Computed values

Ta<sub>3</sub>AgSr<sub>4</sub>O<sub>12</sub> (P2<sub>1</sub>/c) by DFT (r2SCAN) → magnetic moment per atom 0.00 Bohr magnetons per atom
barium metavanadate (BaV<sub>2</sub>O<sub>6</sub>) (C222) by hybrid DFT (HSE06) → magnetic moment per atom 0.00 Bohr magnetons per atom
Mo<sub>30</sub>CsSb<sub>12</sub>P<sub>24</sub> (Pm) by r2SCAN+rVV10 → magnetic moment per atom 0.00 Bohr magnetons per atom
Ga<sub>12</sub>Ni<sub>23</sub>CoSb<sub>12</sub> (C2/m) by r2SCAN+rVV10 (remark: the magnetic order is undecided) → magnetic moment per atom 0.01 Bohr magnetons per atom
NbAu<sub>2</sub>AgTe<sub>4</sub> (P-42m) by r2SCAN+rVV10 → magnetic moment per atom 0.00 Bohr magnetons per atom
RbGdTiO4 (P-421m) by DFT (r2SCAN) → magnetic moment per atom 0.00 Bohr magnetons per atom
WV<sub>2</sub>O<sub>8</sub> (P-3m1) by r2SCAN+U → magnetic moment per atom 0.00 Bohr magnetons per atom
silicon monoselenide (SiSe) (C2/m) by vdW-DF-cx → magnetic moment per atom 0.00 Bohr magnetons per atom
K2SbAsF10 (P-1) by r2SCAN+rVV10 → magnetic moment per atom 0.00 Bohr magnetons per atom
Ni<sub>3</sub>NbZrSi (R3m) by DFT (r2SCAN) → magnetic moment per atom 0.38 Bohr magnetons per atom
HgAgPd<sub>2</sub> (P4/mmm) by DFT (r2SCAN) → magnetic moment per atom 0.00 Bohr magnetons per atom
RuCa<sub>27</sub>C<sub>26</sub>Se<sub>9</sub> (P3m1) by B3LYP → magnetic moment per atom 0.00 Bohr magnetons per atom
Pd<sub>2</sub>KGe (P6<sub>3</sub>/mmc) by DFT (r2SCAN) → magnetic moment per atom 0.00 Bohr magnetons per atom
V<sub>5</sub>O<sub>20</sub>P<sub>3</sub> (P4/n) by DFT (r2SCAN) → magnetic moment per atom 0.00 Bohr magnetons per atom
ZnSbAsO6 (P42nm) by r2SCAN+rVV10 → magnetic moment per atom 0.00 Bohr magnetons per atom
Co<sub>2</sub>UB<sub>2</sub> (I4/mmm) by DFT (r2SCAN) → magnetic moment per atom 0.00 Bohr magnetons per atom
Ba4SrH4(CN2)3 (Pba2) by DFT (r2SCAN) → magnetic moment per atom 0.00 Bohr magnetons per atom
Bi<sub>2</sub>CaO<sub>5</sub> (Pbca) by DFT (r2SCAN) → magnetic moment per atom 0.00 Bohr magnetons per atom
In4W6N9 (P-6m2) by r2SCAN+rVV10 → magnetic moment per atom 0.00 Bohr magnetons per atom
Sn<sub>2</sub>Sc<sub>2</sub>Mg<sub>2</sub>O<sub>9</sub> (P-3c1) by DFT (r2SCAN) → magnetic moment per atom 0.00 Bohr magnetons per atom
TlKO<sub>2</sub> (R-3m) by hybrid DFT (HSE06) → magnetic moment per atom 0.00 Bohr magnetons per atom
V<sub>2</sub>YCs<sub>5</sub>O<sub>8</sub>Te (P6<sub>3</sub>/mmc) by DFT (r2SCAN) → magnetic moment per atom 0.00 Bohr magnetons per atom
ReWO<sub>6</sub> (Fm-3m) by DFT (r2SCAN) → magnetic moment per atom 0.00 Bohr magnetons per atom
Ti<sub>6</sub>TlO<sub>4</sub>N<sub>4</sub> (Pmmn) by DFT (r2SCAN) → magnetic moment per atom 0.00 Bohr magnetons per atom